{"compound": "tetragonal Ag2Ir5", "space_group": "I4/mmm", "method": "PET-OMat-S (machine-learned potential)", "lowest optical phonon at the zone centre (negative if imaginary) [cm⁻¹]": 56.60}
{"compound": "rhombohedral ordered Sn0.75Ge0.25S", "space_group": "R3m", "method": "PBEsol", "lowest optical phonon at the zone centre (negative if imaginary) [cm⁻¹]": 38.39}
{"compound": "tetragonal Ca2Ag5Al2", "space_group": "P4/mmm", "method": "LDA", "lowest optical phonon at the zone centre (negative if imaginary) [cm⁻¹]": 27.71}
{"compound": "orthorhombic Ru2Rh3Ag3", "space_group": "Pmm2", "method": "SevenNet-l3i5 (machine-learned potential)", "lowest optical phonon at the zone centre (negative if imaginary) [cm⁻¹]": 55.12}
{"compound": "half-Heusler MgCuSb", "system": "-1.5% isotropic strain within the (001) plane", "method": "r2SCAN", "lowest optical phonon at the zone centre (negative if imaginary) [cm⁻¹]": 164.8}
{"compound": "UCo4Sn", "space_group": "F-43m", "method": "PBEsol", "lowest optical phonon at the zone centre (negative if imaginary) [cm⁻¹]": -72.67}
{"compound": "monoclinic Ru2Co3Pd2", "space_group": "C2/m", "method": "MACE-MPA-0 (machine-learned potential)", "lowest optical phonon at the zone centre (negative if imaginary) [cm⁻¹]": 115.5}
{"compound": "rhombohedral CuInSe2", "space_group": "R-3m", "method": "r2SCAN", "lowest optical phonon at the zone centre (negative if imaginary) [cm⁻¹]": 30.11}
{"compound": "tetragonal ScOs2Ge2", "space_group": "I4/mmm", "method": "r2SCAN", "lowest optical phonon at the zone centre (negative if imaginary) [cm⁻¹]": 82.53}
{"compound": "rhombohedral K5H4Br", "space_group": "R-3m", "method": "PET-MAD-S 1.6 (machine-learned potential)", "lowest optical phonon at the zone centre (negative if imaginary) [cm⁻¹]": 45.61}
{"compound": "triclinic ordered AgGaS1.5Te0.25Se0.25", "space_group": "P1", "method": "PET-MAD-S 1.6 (machine-learned potential)", "lowest optical phonon at the zone centre (negative if imaginary) [cm⁻¹]": 24.63}
{"compound": "C24H12B2N4S4", "space_group": "P-1", "system": "at 0.5 GPa", "method": "HSE06+D3(BJ)", "lowest optical phonon at the zone centre (negative if imaginary) [cm⁻¹]": 38.59}